First-principles data

With r2SCAN+rVV10, we obtain for triclinic TaGa2Se5 (#1) a mean atomic volume of 24.1 Å3/atom.
With DFT (r2SCAN), we obtain for tetragonal Fe9Si (#123) a mean atomic volume of 11.6 Å3/atom.
With DFT (r2SCAN), we obtain for monoclinic SnSrO2 (#14) a mean atomic volume of 18.6 Å3/atom.
With DFT (r2SCAN), we obtain for rhombohedral Ga4Co2Mn (#166) a mean atomic volume of 13.3 Å3/atom.
Calculations on BeWMoN4 (R3m) with DFT (r2SCAN) yield a mean atomic volume of 9.1 Å3/atom.
With r2SCAN+rVV10, we obtain for orthorhombic MoPNSe3 (#51) a mean atomic volume of 23.4 Å3/atom.
With DFT (r2SCAN), we obtain for tetragonal InZn2AgS4 (#121) a mean atomic volume of 21.9 Å3/atom.
Calculations on orthorhombic CuNbSiSb (#63) with r2SCAN+rVV10 yield a mean atomic volume of 16.6 Å3/atom.
Calculations on tetragonal Ta3Sc (#123) with DFT (r2SCAN) yield a mean atomic volume of 19.8 Å3/atom.
With DFT (r2SCAN), we obtain for monoclinic AlMoVGe3 (#5) a mean atomic volume of 14.8 Å3/atom.
With r2SCAN+rVV10, we obtain for MgAuInSe2 (P21/m) a mean atomic volume of 22.4 Å3/atom.
Calculations on cubic Ni6CoLa12 (#204) with DFT (r2SCAN) yield a mean atomic volume of 27.0 Å3/atom.
Calculations on tetragonal NbSrO2 (#139) with DFT (r2SCAN) yield a mean atomic volume of 15.2 Å3/atom.
Calculations on VO(NO3)2 (P4/ncc) with r2SCAN+U+rVV10 yield a mean atomic volume of 12.9 Å3/atom.
With DFT (r2SCAN), we obtain for orthorhombic Au5Ti3Sr (#51) a mean atomic volume of 19.7 Å3/atom.
Calculations on orthorhombic GeO (#29) with r2SCAN+rVV10 yield a mean atomic volume of 15.8 Å3/atom.
With r2SCAN+rVV10, we obtain for monoclinic TiGa2S5 (#8) a mean atomic volume of 21.1 Å3/atom.
Calculations on Ti2RhCu2Ge2Si2 (P4/nmm) with DFT (r2SCAN) yield a mean atomic volume of 14.5 Å3/atom.
With DFT (r2SCAN), we obtain for cubic Bi4Ni3Lu3 (#220) a mean atomic volume of 21.9 Å3/atom.
Calculations on triclinic Hf3ScN5 (#2) with r2SCAN+rVV10 yield a mean atomic volume of 12.7 Å3/atom.
Calculations on monoclinic WYBa3As5 (#14) with DFT (r2SCAN) yield a mean atomic volume of 32.4 Å3/atom.
Calculations on tetragonal BiIn2Na (#123) with DFT (r2SCAN) yield a mean atomic volume of 27.0 Å3/atom.
With r2SCAN+rVV10, we obtain for triclinic WIrSe5 (#2) a mean atomic volume of 21.5 Å3/atom.
With r2SCAN+rVV10, we obtain for monoclinic AuCuFe2P2 (#8) a mean atomic volume of 12.6 Å3/atom.
With DFT (r2SCAN), we obtain for tetragonal Al2CeLaO6 (#121) a mean atomic volume of 10.8 Å3/atom.
Calculations on hexagonal MoGaFeO6 (#187) with r2SCAN+U yield a mean atomic volume of 13.3 Å3/atom.
Calculations on orthorhombic Ir2MnO5 (#31) with r2SCAN+U yield a mean atomic volume of 10.8 Å3/atom.
Calculations on Na3Cd4VS8 (P-4) with r2SCAN+rVV10 yield a mean atomic volume of 25.2 Å3/atom.
Calculations on monoclinic TiFeAsSe2 (#11) with r2SCAN+rVV10 yield a mean atomic volume of 21.4 Å3/atom.
With HSE06+D3, we obtain for C2N4Cl2 (P21/c) a mean atomic volume of 16.1 Å3/atom.
With r2SCAN+rVV10, we obtain for trigonal SnCr2Te5 (#143) a mean atomic volume of 28.4 Å3/atom.
With r2SCAN+U, we obtain for orthorhombic Fe3NaO5 (#58) a mean atomic volume of 10.8 Å3/atom.